{"compound": "NbAl35N36", "space_group": "P3m1", "system": "V_N^× defect, N-rich conditions", "method": "r2SCAN", "formation energy [eV]": 3.81}
{"compound": "Cu3Pt6H", "space_group": "Pmmn", "system": "(201) slab", "method": "r2SCAN", "surface energy [J/m²]": 1.43}
{"compound": "TeSeO4", "space_group": "Ima2", "method": "r2SCAN+rVV10", "magnetic moment [μB per atom]": 0.00}
{"compound": "La4As2Se3", "space_group": "Immm", "method": "r2SCAN", "bulk modulus [GPa]": 51}
{"compound": "Ba2Sr(O2)3", "space_group": "C2/m", "method": "r2SCAN", "formation energy [eV per atom]": -2.08}
{"compound": "TaHfSi", "space_group": "P-62m", "method": "r2SCAN", "bulk modulus [GPa]": 177}
{"compound": "lead sesquioxide", "space_group": "P-31m", "method": "HSE06", "calculated least direct gap [eV]": 3.21}
{"compound": "GaSr3NaSb2Te2", "space_group": "P2_1/c", "system": "V_Te^× defect", "method": "r2SCAN+rVV10", "change of the net moment by a vacancy [μB]": 0.00}